Task: estimate the PET-OMat-S (machine-learned potential) result for trigonal Pb3Cu2Zn2P4 (No. 164).
Answer: elastic modulus C44 27.26 GPa, Poisson's ratio (Hill) 0.300, isotropic aggregate VP 3.815 km s⁻¹, polycrystalline transverse sound velocity 2.041 km s⁻¹ and Debye temperature from elastic constants 247.6 K

Task: estimate the SevenNet-0 (machine-learned potential) result for hexagonal W4AuGeC2 (No. 187) (same cell size and shape as Cr4AuGeC2).
Answer: elastic modulus C44 196.8 GPa, Poisson's ratio (Hill) 0.408, isotropic aggregate VP 6.673 km s⁻¹, polycrystalline transverse sound velocity 2.629 km s⁻¹ and Debye temperature from elastic constants 395.2 K

Q: What does MACE-MPA-0 (machine-learned potential) give for Ni2W2Si3Ge (P4mm) (remark: doubtful: the cell is unstable against strain in DFT)?
A: The elastic modulus C44 is 32.61 GPa, the Poisson's ratio (Hill) is 0.430, the isotropic aggregate VP is 4.890 km s⁻¹, the polycrystalline transverse sound velocity is 1.713 km s⁻¹ and the Debye temperature from elastic constants is 245.3 K.

Task: estimate the MEAM (force field) result for CoPd5 (R32).
Answer: elastic modulus C44 61.09 GPa, Poisson's ratio (Hill) 0.355, isotropic aggregate VP 5.354 km s⁻¹, polycrystalline transverse sound velocity 2.540 km s⁻¹ and Debye temperature from elastic constants 353.3 K

Q: What does HSE12 give for L21 AuAgZn2?
A: The elastic modulus C44 is 64.07 GPa and the Poisson's ratio (Hill) is 0.375.

Q: What does PET-OMat-S (machine-learned potential) give for tetragonal Hf2Cu2GeSiSb2 (No. 115)?
A: The elastic modulus C44 is 33.48 GPa, the Poisson's ratio (Hill) is 0.338, the isotropic aggregate VP is 4.061 km s⁻¹, the polycrystalline transverse sound velocity is 2.009 km s⁻¹ and the Debye temperature from elastic constants is 254.2 K.

Q: What does MACE-MPA-0 (machine-learned potential) give for tetragonal CaGa2S4 (No. 97)?
A: The elastic modulus C44 is 24.29 GPa and the Poisson's ratio (Hill) is 0.283.

Q: What does MACE-MPA-0 (machine-learned potential) give for trigonal InAl5As3Bi3 (No. 156) (same cell size and shape as InAl5As3Sb3)?
A: The elastic modulus C44 is 17.03 GPa, the Poisson's ratio (Hill) is 0.377, the isotropic aggregate VP is 4.065 km s⁻¹, the polycrystalline transverse sound velocity is 1.809 km s⁻¹ and the Debye temperature from elastic constants is 201.3 K.

Q: What does PET-OMat-S (machine-learned potential) give for tetragonal PtAgIr6 (No. 123)?
A: The elastic modulus C44 is 139.8 GPa, the Poisson's ratio (Hill) is 0.310, the isotropic aggregate VP is 4.650 km s⁻¹, the polycrystalline transverse sound velocity is 2.440 km s⁻¹ and the Debye temperature from elastic constants is 329.8 K.

Task: estimate the MACE-MPA-0 (machine-learned potential) result for hexagonal Ga2AsTe (No. 194).
Answer: elastic modulus C44 16.65 GPa, Poisson's ratio (Hill) 0.349, isotropic aggregate VP 3.645 km s⁻¹, polycrystalline transverse sound velocity 1.757 km s⁻¹ and Debye temperature from elastic constants 208.6 K

Task: estimate the SevenNet-l3i5 (machine-learned potential) result for trigonal MgCdZn4Te6 (No. 156).
Answer: elastic modulus C44 14.38 GPa, Poisson's ratio (Hill) 0.318, isotropic aggregate VP 3.491 km s⁻¹, polycrystalline transverse sound velocity 1.802 km s⁻¹ and Debye temperature from elastic constants 190.2 K

Task: estimate the PET-OMat-S (machine-learned potential) result for tetragonal FePt2Ni (No. 139).
Answer: elastic modulus C44 142.1 GPa, Poisson's ratio (Hill) 0.263, isotropic aggregate VP 4.640 km s⁻¹, polycrystalline transverse sound velocity 2.631 km s⁻¹ and Debye temperature from elastic constants 368.8 K